{"formula": "CoPSe", "sg": "Pbca", "case": "(001) surface, ending in Se over Co, from the bulk band edges", "xc": "DFT-r2SCAN", "CBM depth below vacuum [eV]": 4.42}
{"formula": "YSeF", "sg": "P21/m", "case": "(012) surface, ending in F over Se, from the bulk band edges", "xc": "DFT-HSE06", "CBM depth below vacuum [eV]": 3.20}
{"formula": "Sr2Sc2B4O11", "sg": "#2", "case": "(01-1)-oriented surface, Sr-terminated, with O beneath, from the bulk band edges", "xc": "DFT-r2SCAN", "CBM depth below vacuum [eV]": 0.52}
{"formula": "ordered ZnSe0.5S0.5", "sg": "#115", "case": "(112)-oriented surface, Zn2SeS-terminated, with Zn2SeS beneath, from the bulk band edges", "xc": "DFT-r2SCAN", "CBM depth below vacuum [eV]": 3.91}
{"formula": "NASICON-type calcium zirconium phosphate", "case": "(01-12)-oriented surface, P-terminated, with O beneath, from the bulk band edges", "xc": "DFT-HSE06", "CBM depth below vacuum [eV]": 3.48}
{"formula": "α-VO4Te", "case": "(010)-oriented surface, O-terminated, with V, Te and O beneath, from the bulk band edges", "xc": "DFT-HSE06", "CBM depth below vacuum [eV]": 4.81}
{"formula": "Zn2Sn2As3P", "sg": "C2", "case": "(110) surface, ending in half a plane of As over Zn, As and Sn, from the bulk band edges", "xc": "r²SCAN+rVV10", "CBM depth below vacuum [eV]": 4.01}
{"formula": "Au3Y3Sb4", "sg": "#220", "case": "(211)-oriented surface, Sb-terminated, with Y beneath, from the bulk band edges", "xc": "DFT-r2SCAN", "CBM depth below vacuum [eV]": 3.71}
{"formula": "TiZr2Ba3O9", "sg": "#164", "case": "(01-11)-oriented surface, Ba3O3-terminated, with Zr2TiO6 beneath, from the bulk band edges", "xc": "DFT-HSE06", "CBM depth below vacuum [eV]": 0.29}
{"formula": "LaSiP3", "sg": "P21/c", "case": "(001) surface, ending in P over Si, from the bulk band edges", "xc": "DFT-r2SCAN", "CBM depth below vacuum [eV]": 4.06}
{"formula": "AgSrSF", "sg": "#129", "case": "(101)-oriented surface, S-terminated, with AgF beneath, from the bulk band edges", "xc": "DFT-HSE06", "CBM depth below vacuum [eV]": 3.49}
{"formula": "ordered Mg0.8Cd0.2S", "sg": "#156", "case": "(11-20)-oriented surface, Mg4CdS5-terminated, with Mg4CdS5 beneath, from the bulk band edges", "xc": "DFT-HSE06", "CBM depth below vacuum [eV]": 3.38}